DFT results

Al<sub>4</sub>As<sub>3</sub>Bi [Amm2, orthorhombic] / PBEsol / cell volume per atom 24.9 Å³ per atom
Sc4SbTe4 [C2/m], -2% uniaxial strain along [001] / LDA / cell volume per atom 25.5 Å³ per atom
MoZn2Al [P4/mmm] / PBEsol / cell volume per atom 14.0 Å³ per atom
Te2O2I7Br [P1] / rVV10 / cell volume per atom 37.8 Å³ per atom
CoPt<sub>5</sub> [P-62m, hexagonal] / HSE06 / cell volume per atom 14.9 Å³ per atom
MgScNO [Pmma] / r²SCAN / cell volume per atom 12.4 Å³ per atom
Ag<sub>2</sub>AsS<sub>3</sub> [Imm2, orthorhombic] / r²SCAN / cell volume per atom 22.4 Å³ per atom
La4Ga2Si3Ge3 [C2] / PBEsol / cell volume per atom 22.1 Å³ per atom